Simulation summary

[DFT (PBE)] ordered HfTe₁.₅Se₀.₅, nanosheet (remark: doubtful: the cell and its end members may not have kept one structure): mixing enthalpy ΔH_mix with respect to HfSe₂ and HfTe₂ in the same 2D structure = 2.429 meV/atom